DFT results

| crystal | space group | method | formation energy [eV/atom] |
|---|---|---|---|
| Al3Sc4Ge | Pmm2 | DFT (r2SCAN) | -0.5 |
| NdCu4Al8 | I4/mmm | DFT (r2SCAN) | -0.3 |
| ThCeSr2As4 | P2/m | r2SCAN+rVV10 | -1.6 |
| Na3Np2TcN6 | C2/m | DFT (r2SCAN) | -0.8 |
| NpCrSrO6 | P-31c | DFT (r2SCAN) | -2.8 |
| FrSiS3 | Cc | r2SCAN+rVV10 | -1.0 |
| Pt4ScCa3 | P4/mmm | DFT (r2SCAN) | -1.0 |
| Cr3Sr5F19 | P1 | r2SCAN+U | -3.7 |
| Zr2Se2S | C2/c | DFT (r2SCAN) | -1.6 |
| C26H34Cl4NOPPd | P1 | r2SCAN+rVV10 | -0.1 |
| IrCr4V5 | P4/mmm | DFT (r2SCAN) | -0.1 |
| AlLa2Ge | P21/m | DFT (r2SCAN) | -0.7 |
| Na2Zr4As3O24P3 | R32 | DFT (r2SCAN) | -2.6 |
| CaPd2Sb2 | I4/mmm | DFT (r2SCAN) | -0.7 |
| AgPt2Ni | R3m | DFT (r2SCAN) | -0.1 |
| Ce2KI6 | P-31m | r2SCAN+U | -1.7 |
| Au6Ba12N | R-3 | DFT (r2SCAN) | -0.6 |
| Sr2MgCu4Zn3 | P-4m2 | DFT (r2SCAN) | -0.1 |
| IrZrCa | P4/nmm | DFT (r2SCAN) | -0.6 |
| ScPdYSe3 | Cmcm | DFT (r2SCAN) | -1.6 |
| Bi5Y6Sb | C2/m | r2SCAN+rVV10 | -1.2 |
| Y4PdSeS2 | P2/m | DFT (r2SCAN) | -1.8 |
| CaFrAsO4 | P21/m | DFT (r2SCAN) | -2.2 |
| ZnAuScY | F-43m | DFT (r2SCAN) | -0.6 |